homogeneous gas reaction in which HfCl4 and Si2H6 swap ligands to yield HfHCl3 and SiH3SiH2Cl by PW6B95-D3(BJ)//ωB97X-D3(BJ) (remark: not checked against measurements) -> ΔH of reaction at 298 K 114.4 kJ/mol
the gas-phase abstraction Al(CH3)3 + H → Al(CH2)(CH3)2 + H2 by r2SCAN-D4//ωB97X-D3(BJ) -> ΔH of reaction at 298 K -34.7 kJ/mol